Relaxed structures from a DFT study of SiCl4 adsorbed on Si-terminated PtSi(011) (axes b < a < c) precovered with 3.8 PF3 per nm²

They can include metastable forms and reference structures, such as a clean host or a free molecule. Learned potentials proposed many of the starting structures, and made any amorphous part.

A slab (Cl4F18P6Pt48Si49), relaxed in rev-vdW-DF2 with the first 48 atoms held:
125
Lattice="13.2958 0 0 -5.9615 11.8844 0 0 0 27.5" pbc="T T F"
Si 6.135 1.099 6
Si 12.101 1.52 6
Si 1.321 4.07 6
Si 7.286 4.491 6
Si -3.494 7.041 6
Si 2.472 7.462 6
Si 4.988 10.012 6
Si -2.342 10.433 6
Pt 3.877 0.831 6.859
Pt 8.06 2.352 6.859
Pt -0.938 3.802 6.859
Pt 3.245 5.323 6.859
Pt 7.544 6.773 6.859
Pt -1.569 8.294 6.859
Pt 2.729 9.744 6.859
Pt 6.912 11.265 6.859
Pt 10.164 0.376 7.21
Pt 1.167 1.826 7.21
Pt 5.35 3.347 7.21
Pt 9.648 4.797 7.21
Pt 0.535 6.318 7.21
Pt 4.834 7.768 7.21
Pt -4.279 9.289 7.21
Pt 0.019 10.739 7.21
Si 7.906 0.108 8.069
Si 10.422 2.658 8.069
Si 3.091 3.079 8.069
Si 5.607 5.629 8.069
Si -1.723 6.051 8.069
Si 0.793 8.601 8.069
Si 6.758 9.022 8.069
Si -4.021 11.572 8.069
Si 4.608 0.151 9.099
Si 7.124 2.701 9.099
Si -0.206 3.122 9.099
Si 2.31 5.672 9.099
Si 8.275 6.093 9.099
Si -2.505 8.643 9.099
Si 3.461 9.065 9.099
Si 5.977 11.615 9.099
Pt 0.567 0.984 9.958
Pt 4.866 2.433 9.958
Pt 9.049 3.955 9.958
Pt 0.051 5.405 9.958
Pt 4.234 6.926 9.958
Pt 8.533 8.376 9.958
Pt -0.58 9.897 9.958
Pt 3.719 11.347 9.958
Pt 6.961 0.437 10.29
Pt 11.198 1.985 10.25
Pt 2.114 3.437 10.272
Pt 6.354 4.956 10.298
Pt -2.693 6.406 10.258
Pt 1.571 7.937 10.32
Pt 5.808 9.362 10.263
Pt -3.251 10.892 10.252
Si 8.925 1.678 11.044
Si 7.782 10.575 11.033
Si 2.818 1.307 11.112
Si -1.971 4.277 11.134
Si 4.081 4.662 11.091
Si -0.686 7.581 11.062
Si 6.548 7.226 11.254
Si 1.767 10.199 11.275
Si -1.6 10.171 12.242
Si -0.443 1.25 12.278
Si 5.462 1.629 12.251
Si 7.963 4.253 12.259
Si 0.649 4.635 12.305
Si 3.155 7.238 12.25
Si 9.141 7.578 12.304
Si 4.296 10.566 12.291
Pt 10.501 1.021 12.892
Pt -3.902 9.902 12.92
Pt 5.651 4.026 13.002
Pt 9.944 5.378 13.017
Pt 5.15 8.354 13.003
Pt 7.71 1.956 13.068
Pt 1.457 2.431 13.128
Pt 0.894 6.973 13.096
Pt -1.832 7.797 13.134
Pt 6.605 10.837 13.051
Pt 0.374 11.316 13.085
Pt 3.525 0.45 13.231
Pt -1.276 3.435 13.242
Pt 2.921 4.936 13.189
Pt 7.26 6.497 13.619
Pt 2.518 9.511 13.738
Si 3.742 2.781 13.94
Si 0.089 9.095 13.938
Si 9.724 3.003 14.13
Si 4.8 6.165 14.128
Si 1.231 0.012 14.187
Si -1.042 5.701 14.203
Si 8.667 0.12 14.289
Si 7.51 8.981 14.25
P 7.714 5.974 15.775
P 3.218 9.162 15.843
P 4.304 2.547 16.145
P -0.66 9.198 16.146
P 9.396 1.592 16.19
F 7.601 4.473 16.231
P -5.044 10.408 16.182
F 4.667 9.555 16.284
F 9.114 6.314 16.394
F -2.144 8.835 16.436
F 5.438 1.531 16.457
F 3.158 7.723 16.472
F 10.409 0.554 16.859
Cl -0.157 2.357 16.943
F 4.803 3.798 16.932
Cl 1.666 5.121 16.945
F 6.799 6.608 16.886
F -0.527 10.54 16.927
F 7.007 11.036 16.937
F 2.424 9.92 16.982
F -3.841 11.15 16.98
F 8.069 1.369 17.057
F 3.19 2.024 17.1
F 0.057 8.209 17.118
F 9.889 2.799 17.158
F 8.394 9.12 17.164
Si 0.218 4.083 17.943
Cl -1.456 5.234 18.053
Cl 0.88 3.652 19.82

A slab (Cl4F18P6Pt48Si49), relaxed in rev-vdW-DF2 with the first 48 atoms held:
125
Lattice="13.2958 0 0 -5.9615 11.8844 0 0 0 27.5" pbc="T T F"
Si 6.135 1.099 6
Si 12.101 1.52 6
Si 1.321 4.07 6
Si 7.286 4.491 6
Si -3.494 7.041 6
Si 2.472 7.462 6
Si 4.988 10.012 6
Si -2.342 10.433 6
Pt 3.877 0.831 6.859
Pt 8.06 2.352 6.859
Pt -0.938 3.802 6.859
Pt 3.245 5.323 6.859
Pt 7.544 6.773 6.859
Pt -1.569 8.294 6.859
Pt 2.729 9.744 6.859
Pt 6.912 11.265 6.859
Pt 10.164 0.376 7.21
Pt 1.167 1.826 7.21
Pt 5.35 3.347 7.21
Pt 9.648 4.797 7.21
Pt 0.535 6.318 7.21
Pt 4.834 7.768 7.21
Pt -4.279 9.289 7.21
Pt 0.019 10.739 7.21
Si 7.906 0.108 8.069
Si 10.422 2.658 8.069
Si 3.091 3.079 8.069
Si 5.607 5.629 8.069
Si -1.723 6.051 8.069
Si 0.793 8.601 8.069
Si 6.758 9.022 8.069
Si -4.021 11.572 8.069
Si 4.608 0.151 9.099
Si 7.124 2.701 9.099
Si -0.206 3.122 9.099
Si 2.31 5.672 9.099
Si 8.275 6.093 9.099
Si -2.505 8.643 9.099
Si 3.461 9.065 9.099
Si 5.977 11.615 9.099
Pt 0.567 0.984 9.958
Pt 4.866 2.433 9.958
Pt 9.049 3.955 9.958
Pt 0.051 5.405 9.958
Pt 4.234 6.926 9.958
Pt 8.533 8.376 9.958
Pt -0.58 9.897 9.958
Pt 3.719 11.347 9.958
Pt 11.193 1.983 10.241
Pt 6.964 0.435 10.276
Pt 2.12 3.425 10.275
Pt 6.368 4.956 10.3
Pt -2.699 6.408 10.26
Pt 1.557 7.927 10.306
Pt 5.814 9.36 10.264
Pt -3.242 10.891 10.253
Si 7.791 10.572 11.03
Si 2.83 1.297 11.116
Si 8.915 1.678 11.054
Si -1.984 4.272 11.1
Si 4.097 4.655 11.093
Si -0.706 7.613 11.079
Si 6.554 7.222 11.258
Si 1.733 10.192 11.277
Si -1.567 10.167 12.248
Si -0.421 1.231 12.271
Si 5.497 1.629 12.255
Si 7.995 4.247 12.276
Si 0.712 4.582 12.268
Si 3.179 7.223 12.251
Si 9.153 7.58 12.303
Si 4.299 10.545 12.293
Pt 10.517 1.003 12.87
Pt -3.895 9.91 12.915
Pt 5.682 4.025 13.011
Pt 9.953 5.388 13.05
Pt 0.89 6.959 13.014
Pt 5.17 8.349 13.01
Pt 6.61 10.826 13.047
Pt 7.745 1.965 13.107
Pt 0.383 11.323 13.084
Pt 3.553 0.448 13.234
Pt 1.477 2.402 13.163
Pt -1.271 3.407 13.209
Pt 2.952 4.917 13.197
Pt -1.834 7.865 13.171
Pt 7.274 6.502 13.618
Pt 2.466 9.453 13.646
Si -1.038 5.717 13.927
Si 3.777 2.767 13.951
Si 4.823 6.169 14.144
Si 1.242 0.001 14.177
Si 9.756 2.963 14.192
Si -0.004 9.129 14.165
Si 8.663 0.064 14.256
Si 7.531 8.986 14.266
P 7.762 6.035 15.781
P 2.903 8.903 15.806
P 4.418 2.648 16.139
P -0.488 5.561 16.133
P 9.653 1.389 16.163
P -5.126 10.476 16.209
F 7.652 4.551 16.291
F 2.607 7.434 16.292
F 9.176 6.387 16.369
F 4.338 9.068 16.407
F 5.723 1.866 16.459
F 0.78 4.735 16.514
F 10.928 2.108 16.848
F 4.689 3.992 16.887
F 6.878 6.718 16.89
F -0.215 6.888 16.907
F 2.084 9.662 16.915
F 6.73 10.605 16.864
F 9.953 0.037 17.003
Cl -1.262 10.562 17.008
F 8.51 1.938 17.123
F 3.42 1.971 17.127
F -1.547 4.899 17.064
F -4.492 9.291 17.098
F -4.446 11.596 17.166
Si -0.847 10.687 19.005
Cl 6.695 0.055 19.272
Cl -0.373 8.83 19.7
Cl -2.47 11.398 19.998

A slab (Cl4F18P6Pt48Si49), relaxed in rev-vdW-DF2 with the first 48 atoms held:
125
Lattice="13.2958 0 0 -5.9615 11.8844 0 0 0 27.5" pbc="T T F"
Si 6.135 1.099 6
Si 12.101 1.52 6
Si 1.321 4.07 6
Si 7.286 4.491 6
Si -3.494 7.041 6
Si 2.472 7.462 6
Si 4.988 10.012 6
Si -2.342 10.433 6
Pt 3.877 0.831 6.859
Pt 8.06 2.352 6.859
Pt -0.938 3.802 6.859
Pt 3.245 5.323 6.859
Pt 7.544 6.773 6.859
Pt -1.569 8.294 6.859
Pt 2.729 9.744 6.859
Pt 6.912 11.265 6.859
Pt 10.164 0.376 7.21
Pt 1.167 1.826 7.21
Pt 5.35 3.347 7.21
Pt 9.648 4.797 7.21
Pt 0.535 6.318 7.21
Pt 4.834 7.768 7.21
Pt -4.279 9.289 7.21
Pt 0.019 10.739 7.21
Si 7.906 0.108 8.069
Si 10.422 2.658 8.069
Si 3.091 3.079 8.069
Si 5.607 5.629 8.069
Si -1.723 6.051 8.069
Si 0.793 8.601 8.069
Si 6.758 9.022 8.069
Si -4.021 11.572 8.069
Si 4.608 0.151 9.099
Si 7.124 2.701 9.099
Si -0.206 3.122 9.099
Si 2.31 5.672 9.099
Si 8.275 6.093 9.099
Si -2.505 8.643 9.099
Si 3.461 9.065 9.099
Si 5.977 11.615 9.099
Pt 0.567 0.984 9.958
Pt 4.866 2.433 9.958
Pt 9.049 3.955 9.958
Pt 0.051 5.405 9.958
Pt 4.234 6.926 9.958
Pt 8.533 8.376 9.958
Pt -0.58 9.897 9.958
Pt 3.719 11.347 9.958
Pt 11.196 1.982 10.243
Pt -3.241 10.893 10.241
Pt 6.963 0.433 10.277
Pt 2.118 3.427 10.271
Pt 6.365 4.957 10.299
Pt -2.695 6.404 10.263
Pt 1.557 7.925 10.301
Pt 5.814 9.361 10.264
Si 8.921 1.673 11.046
Si 7.786 10.578 11.035
Si 2.825 1.298 11.113
Si -1.978 4.268 11.109
Si 4.092 4.657 11.093
Si -0.703 7.611 11.084
Si 6.557 7.222 11.257
Si 1.724 10.19 11.278
Si -1.55 10.165 12.249
Si -0.412 1.229 12.284
Si 5.489 1.623 12.252
Si 7.987 4.246 12.263
Si 0.712 4.593 12.276
Si 3.17 7.232 12.255
Si 9.158 7.563 12.302
Si 4.307 10.551 12.291
Pt 10.526 1.008 12.877
Pt -3.884 9.893 12.873
Pt 5.67 4.021 13.004
Pt 9.955 5.374 13.048
Pt 0.885 6.969 13.028
Pt 5.173 8.346 13.001
Pt 7.736 1.965 13.083
Pt 6.621 10.825 13.069
Pt 0.387 11.331 13.101
Pt 3.541 0.441 13.221
Pt 1.478 2.412 13.158
Pt -1.257 3.414 13.232
Pt 2.951 4.928 13.2
Pt -1.827 7.865 13.173
Pt 7.272 6.482 13.622
Pt 2.464 9.458 13.623
Si 3.769 2.764 13.941
Si -1.039 5.725 13.948
Si 9.751 2.962 14.158
Si 4.817 6.175 14.15
Si 7.532 8.951 14.234
Si -0.021 9.159 14.22
Si -4.704 11.842 14.206
Si 8.67 0.075 14.254
P 7.739 5.91 15.771
P 2.964 9.013 15.793
P 4.378 2.587 16.136
P -0.39 5.714 16.137
P -4.797 10.233 16.129
P 9.512 1.48 16.169
F 7.477 4.423 16.22
F 4.412 9.265 16.34
F 5.695 1.823 16.444
F 9.18 6.077 16.367
F 2.731 7.567 16.372
F 0.992 5.069 16.458
F 10.563 0.413 16.729
F -4.217 8.881 16.811
F 4.607 3.915 16.925
F 6.929 6.633 16.909
F -0.244 7.086 16.864
F 2.162 9.815 16.885
F -3.7 11.107 16.941
F 8.254 1.226 17.122
F 3.393 1.852 17.09
Cl 0.13 1.975 17.071
F 10.082 2.656 17.138
F -1.31 4.962 17.146
F 7.276 10.489 17.108
Si 0.341 2.159 19.094
Cl 1.563 3.754 19.476
Cl 1.181 0.478 19.862
Cl 11.826 2.486 19.951
